With DD-PBE0 on HSE06 geometries, we obtain for a substitutional F impurity at the O site next to a substitutional Hf impurity at the La site (F_O–Hf_La) in hexagonal La₂O₃ (P3̄m1) (charge -1, spin 1/2, on the O site with 6 La at a mean 2.73 Å, about C1 symmetry, nucleus: La with 6 O at 2.35 to 2.91 Å and 1 F at 2.76 Å, with the most spin) (remark: the cell is far too small for this state; the isotropic part lacks core polarization) a ¹³⁹La Fermi contact hyperfine coupling of 37.6 MHz and an anisotropic ¹³⁹La hyperfine coupling constant b (A∥ = a + 2b) of 8.99 MHz.